Simulation summary

| Formula | Space group | Case | Theory | Result |
|---|---|---|---|---|
| ordered W0.375Mo0.625 | Pmmm | Nb substitutional on W (next to 6 Mo and 2 W), x_Nb = 16.7% | optB88-vdW | electronic DOS in a window of about ±0.4 eV centered on the Fermi energy 0.552 states/eV per atom |
| ordered Ge1.5Si1.5C | P3m1 | - | r2SCAN+D3(BJ) | electronic DOS in a window of about ±0.4 eV centered on the Fermi energy 0.237 states/eV per atom |
| Ta3Nb3PN5 | C2 | - | DFT (PBE) | electronic DOS in a window of about ±0.4 eV centered on the Fermi energy 0.104 states/eV per atom; mixing energy relative to TaNbP2 and TaNbN2 in the C2 structure 167.5 meV/atom |
| Hf4ZrTiN6 | Cm | Nb substitutional on Hf (site 1 of 4), x_Nb = 25% | DFT (r2SCAN) | electronic DOS in a window of about ±0.4 eV centered on the Fermi energy 0.329 states/eV per atom |